Within HSE06 with spin–orbit coupling, MgSe0.0625Te0.9375/Hg0.375Mg0.625Te on Hg0.6875Zn0.3125Te(001) is found to have an electron barrier from the first layer into the second of -0.920 eV, a hole barrier from the first layer into the second of -0.553 eV, a computed first layer's gap of 2.92 eV and a computed second layer's gap of 1.45 eV.

cubic CoSi2(111) deposited on rhombohedral Sb2Te2Se(0001) was studied in r2SCAN+rVV10, where its shortest distance across equals 3.13 Å and its interface dipole equals 0.537 eV.

Within r2SCAN+rVV10, tetragonal AlInAs2(001) [zincblende (100)] deposited on tetragonal LaSF(101), fit 3 is found to have a work of separation of 0.818 J/m², a shortest distance across of 2.59 Å and an interface dipole of -0.107 eV.

Within r2SCAN+rVV10 with HSE06 band edges, a cubic MnSe(100)/tetragonal Ca2ZnN2(001) junction is found to have a valence offset (film less substrate) of -0.831 eV and a conduction offset (film less substrate) of -0.232 eV.

an AlN/Ga0.75Al0.25N heterostructure, strained to AlN (0001) was studied in HSE06 with spin–orbit coupling (remark: this method failed a lab check: barrier for holes), where its hole barrier from the first layer into the second equals -0.637 eV.

cubic FeRh(100) on a hexagonal SrAgP(10-10) substrate was studied in r2SCAN+rVV10 with HSE06 band edges (remark: this method failed a lab check: a barrier's change between two metals on one substrate), where its electron barrier equals 1.03 eV and its hole barrier equals -0.0848 eV.

cubic AlP(110) deposited on tetragonal CuGaSe2(110) was studied in r2SCAN+rVV10, where its work of separation equals 1.69 J/m², its shortest distance across equals 2.23 Å and its interface dipole equals 0.0484 eV.

Within r2SCAN+rVV10, hexagonal BN(0001) deposited on trigonal Pr2O2S(0001) is found to have a work of separation of 0.522 J/m², a shortest distance across of 1.52 Å and an interface dipole of 0.872 eV.